DFT results

RPBE run on interstitially dissolved H at the Σ3 (112)[11̄0] symmetric tilt grain boundary in CsCl-type NiAl, 1.24 solute atoms per nm² (remark: not checked against measurements) finished: segregation energy from the same sort of site in bulk NiAl (negative if bound) (most stable site) = -0.33 eV